[PBEsol] Al4PAs3 in Pmm2, -2.4% biaxial strain in the (001) plane (remark: doubtful): hole effective mass (harmonic mean over directions) = 0.405 mₑ
[rev-vdW-DF2] InPS3 in Immm, orthorhombic: hole effective mass (harmonic mean over directions) = 0.944 mₑ
[r2SCAN] Mg3CdZn2O6 in P3m1, trigonal: hole effective mass (harmonic mean over directions) = 0.999 mₑ
[LDA] CaMgSi2O6 diopside, (001) biaxial strain, ε = +2%: hole effective mass (harmonic mean over directions) = 1.824 mₑ, E_strain = 5.894 meV/atom, mean in-plane stress σ∥ (positive = tensile) = 4.534 GPa
[PBE+D3(BJ)] Ga2SeS in P3m1, +1% uniaxial strain along [11-20]: hole effective mass (harmonic mean over directions) = 0.281 mₑ, E_strain = 0.559 meV/atom, uniaxial tensile stress (negative in compression) = 0.880 GPa
[PBEsol] Sr2AlTaO6 in P4/mmm, tetragonal, (001) biaxial strain, ε = -1% (remark: doubtful): hole effective mass (harmonic mean over directions) = 1.196 mₑ
[PBE+D3] orthorhombic MgSiN2, (010) biaxial strain, ε = -1%: hole effective mass (harmonic mean over directions) = 1.387 mₑ
[RPBE] HTaO3 in R-3, rhombohedral (remark: doubtful): hole effective mass (harmonic mean over directions) = 2.005 mₑ
[WC] Li4AsCl in R-3m, rhombohedral (remark: doubtful): hole effective mass (harmonic mean over directions) = 0.330 mₑ
[PBEsol] Ga2Al2P3As in Pm, +1.2% biaxial strain in the (100) plane: hole effective mass (harmonic mean over directions) = 0.278 mₑ, E_strain = 3.259 meV/atom, mean in-plane stress σ∥ (positive = tensile) = 2.127 GPa
[PBEsol] Zn2HfSnO6 in P2_1/c, monoclinic, (010) biaxial strain, ε = +1.5%: hole effective mass (harmonic mean over directions) = 1.363 mₑ, E_strain = 4.652 meV/atom, mean in-plane stress σ∥ (positive = tensile) = 4.628 GPa
[optB88-vdW] Ge4S3Se5 in C2, +2% biaxial strain in the (001) plane, other dimensions held: hole effective mass (harmonic mean over directions) = 1.712 mₑ, E_strain = 4.190 meV/atom, mean in-plane stress σ∥ (positive = tensile) = 1.198 GPa